Simulation summary

Within DFT (r2SCAN), Si at the Σ3 (112)[1-10] symmetric tilt grain boundary in bcc W (substituting on the most open W site, one solute atom per 0.74 nm²) (remark: this method missed its lab check) is found to have a segregation energy from a substitutional site in bulk W (negative if bound) of -0.03 eV.